compound	symmetry	case	method	remark	result	experiment
YCo2AlC(1 0 0)	Cmcm	5.7 Å film	r²SCAN+rVV10	-	calculated band-gap energy 0.0 eV	-
TaTe4I	P-1	-	HSE06+D3(BJ)	-	calculated band-gap energy 0.7 eV	-
CdP2	Pna21	Ni substituting for P (site 2 of 2), 1 in 16	r²SCAN+rVV10	doubtful	cell spin magnetic moment 0.333 Bohr magnetons; maximum atom-resolved spin moment 0.135 Bohr magnetons	-
Sn5Te7	P-3m1	Sb_Sn (site 3 of 3), 20% Sb	MVS	-	N(E) within ~0.4 eV of E_F 0.410 states/eV per atom	-
CaYPt4Sn2	P-6m2	(11-20) surface, 9.0 Å film	HISS	doubtful	N(E) within ~0.2 eV of E_F 0.346 states/eV per atom	-
TaCrAlC	P63mc	-	PET-OMat-S (machine-learned potential)	-	cell volume per atom 13 Å3/atom	-
GeAs5	C2/m	-	PET-OMat-S (machine-learned potential)	doubtful: the cell and its end members may not have kept one structure	ΔH_mix from the R-3m end members Ge and As -18.31 meV per atom	-
MgPb2SnS4	P-1	-	MVS	-	calculated maximum bandgap in the neighbourhood of the Fermi energy 0.558 eV; calculated ε(lowest unoccupied) − ε(highest occupied) 0.558 eV	-
CsNa2H2F(0 1 0)	Immm	9.2 Å film	PBEsol	-	electron affinity (EA) 0.8 eV	-
WO3 (tungsten(VI) oxide)	P4/nmm	-	PBEsol	-	C44 59.92 GPa; Poisson's ratio ν_H in the Hill approximation 0.272; longitudinal sound speed in the polycrystalline material 6.768 km s⁻¹; polycrystalline transverse sound velocity 3.788 km s⁻¹; Debye temperature Θ_D from the average sound velocity 521.6 K	WO3 (phase not stated): Debye temperature 380 K (1 to 55 K, calorimetric, heat capacity)
monoclinic indium germanate	-	Ni_In, 1 in 6	PBEsol	doubtful	energy of substitution 3.2 eV	-
TeSe2	R-3m	nanosheet, 5 layers	MGGAC	-	electron affinity (EA) 5.1 eV	-